| Formula | Space group | System | Functional | Remark | Result | measured |
|---|---|---|---|---|---|---|
| RbC4O2N2H3S | C2/m | - | HSE06 | - | electronic permittivity 2.92; refractive index 1.71; birefringence 0.353; reflectance below the gap 0.068; electronic polarisability 15.7 Å³ per formula unit | - |
| cinnabar-type mercury selenide | P3221, No. 154 | - | r2SCAN+rVV10 | - | highest phonon frequency 233 cm-1; highest longitudinal phonon frequency at gamma 231 cm-1; mean phonon frequency 103 cm-1; Debye temperature of the mean phonon frequency 198 K; widest phonon gap 35 cm-1; zero point energy 19.2 meV/atom | HgSe (F-43m): Debye temperature = 151 K; HgSe (zinc blende, F-43m): zone-centre LO phonon = 174 cm⁻¹ (298 K, resonance Raman scattering) |
| Na3LaNd2Te6 | C2/m, No. 12 | - | r²SCAN | - | rms displacement along one axis (Nd, 0 K) 3.9 pm; rms displacement along one axis (Nd, 300 K) 11.0 pm | - |
| ScInSnF6 | P3m1, No. 156 | mobile holes (h⁺) | HSE06 + SOC | The holes are so heavy that they may hop rather than move in bands, which the calculation assumes | highest power factor over relaxation time (300 K) 9.9 ×10¹⁰ W/(m K² s); highest power factor over relaxation time (600 K) 12 ×10¹⁰ W/(m K² s); highest power factor over relaxation time (900 K) 11 ×10¹⁰ W/(m K² s) | - |
| LiCo2O4 | C2/c | - | r2SCAN+U | - | energy of formation -1.40 eV/atom | - |
| Sc2WO6 | P321 | - | r²SCAN | - | mean on site force constant (Sc) 218 N/m; mean on site force constant (W) 607 N/m; mean on site force constant (O) 226 N/m | - |
| YBiO3 | R-3, No. 148 | - | r²SCAN | - | isochoric specific heat at 298 K 0.305 J/(g K) | - |
| IrIn3 | Pnma | In 3d core level, reference: indium, in space group 139 | r²SCAN | - | binding energy from the Fermi level 443.93 eV; binding energy shift 0.03 eV; initial state part of the shift -0.05 eV; screening part of the shift 0.08 eV | - |